Computed values

formula; space group; case; theory; remark; formation energy per atom [eV per atom]
Bi2ZnF12; P-1; -; DFT-LDA; doubtful: it includes the strain energy of another functional's geometry; -1.92
ordered WTe0.25S1.75; Pm; -; PET-MAD-S 1.6 (machine-learned potential); doubtful: it includes the strain energy of another functional's geometry; -0.72
PbSbO2I; Cmcm; -; AM05; -; -1.12
Sb4Te3SeBr4; P3m1; -; optB86b-vdW; -; -0.52
AlPtMo5Ti; Pmm2; -; rev-vdW-DF2; doubtful: it includes the strain energy of another functional's geometry; -0.24
Sn2S2SeTe; Pm; -; r2SCAN+rVV10; doubtful: it includes the strain energy of another functional's geometry; -0.38
ZrNiP2; P4/nmm; -; DFT (PBEsol); -; -1.07
MgMn2Zn3Se6; P-62m; -; DFT (PBEsol); -; -0.49
Ni3Pt3Co; Imm2; -; HSE06 hybrid DFT; -; -0.30
TlAsTe2; R3m; -; HSE06 hybrid DFT; -; -0.11
Ag2Li3O4; C2/m; -; r2SCAN meta-GGA; -; -1.14
RuW8; I4/mmm; -; DFT-LDA; doubtful: it includes the strain energy of another functional's geometry; 0.11
In3AgRh2La3; P-62m; -; DFT (PBEsol); -; -0.64
K2Fr4ICl5; P-3m1; -; DFT (PBEsol); -; -1.87
HfPtSe2Te2; Cm; sheet, 1 layer; PET-OMat-S (machine-learned potential); doubtful: it includes the strain energy of another functional's geometry; -0.72
Sn2Pb8Se3S3Te4; Amm2; -; MACE-MPA-0 (machine-learned potential); -; -0.44